Compound; Case; Theory; Remark; QTAIM charge of the molecule [e]; Maximum bond length in the molecule [Å]; Δr_max of the host atoms [Å]; Strain energy of the glass network [eV]
amorphous SiO2 (low density); one CH4 molecule, at one cell's lowest site, centred 3.2 Å from the nearest atom of the undisturbed glass, closest contact H to O 2.68 Å, at rest; r2SCAN+rVV10; the glass is a bond-switching model; 0.02; 1.093; 0.02; 0.00